| Crystal | Space group | System | Theory | Remark | Energy of formation [eV] |
|---|---|---|---|---|---|
| orpiment (As2S3) | - | neutral vacant As site, site 4e at 0.38 0.18 0.01, As-rich | r²SCAN+rVV10 | - | 1.5 |
| Fe6 Ge6 Mn1 | P6/mmm, #191 | neutral vacant Fe site, Fe-rich | r²SCAN | ends as Mn on Fe's site, 4.8 Å from a vacancy of Mn | 0.4 |
| Sn3GeO8 | Immm | neutral Ge vacancy, Ge-rich | r²SCAN | - | 11.6 |